V₃NiSb₅ in C2/m, #12 / r2SCAN+rVV10 / density 7.29 g/cm3 / formation energy with respect to competing phases 140 meV per atom / cohesive energy (E_coh) 3.86 eV/atom / D(EF) 0.48 per eV per atom
NiTiSiO₅ in P2₁/m, #11 / r2SCAN+U (remark: the magnetic order is undecided) / maximum on-site magnetic moment 1.71 μB / spontaneous magnetization 0.25 T / energy by which FM order is favored over the best competing order 0.0 meV per magnetic atom
BiVO4 in C2 / r²SCAN / formation energy -1.98 eV/atom
La2Ni2In in Pbam / r²SCAN / bulk modulus B0 65 GPa
NbVMn₄(210) in F4̄3m, #216 / r²SCAN / E_surf 2.13 J/m²
Sr₂RhO₅ in Pnma, #62 / r²SCAN / shear elastic modulus 53 GPa / Young's modulus 134 GPa
Cs₂AuBi(100) in Cmme, #67 / r²SCAN / E_surf 0.12 J/m²
BaNi2SiO6 in R-3m / r2SCAN+U / cell volume per atom 12.6 Å³/atom
TiW2O6 in P-1 / r2SCAN+U / net magnetization 0.00 μB/atom
Cu₃VS₃ in C2/m, #12 / r2SCAN+rVV10 / density 5.19 g/cm3 / cohesive energy (E_coh) 4.32 eV/atom / D(EF) 0.392 per eV per atom
CuHg2AlS4 in I-4, (101) surface / r²SCAN (remark: perhaps lowered by a distortion) / E_surf 0.48 J/m²
NbWO₄(100) in I4₁md, #109 / r²SCAN / E_surf 1.42 J/m²
BaCo₃N₂ in P3̄m1, #164 / PBEsol (remark: the magnetic order is undecided) / maximum on-site magnetic moment 0.82 μB / spontaneous magnetization 0.00 T / magnitude of the spin polarisation P at the Fermi energy 0.00 % / energy by which FM order is favored over the best competing order -1 meV per magnetic atom
LiRuO₃ in R3c, #161 / r²SCAN / cell volume per atom 9.6 Å³/atom
LuCo(BO₃)₂ in R3̄, #148 / r2SCAN+U / calculated band gap Eg 2.87 eV
Hf₃In₂Ga in Pmm2, #25 / r²SCAN / density 11.37 g/cm3 / formation energy with respect to competing phases 45 meV per atom / cohesive energy (E_coh) 4.78 eV/atom / D(EF) 0.53 per eV per atom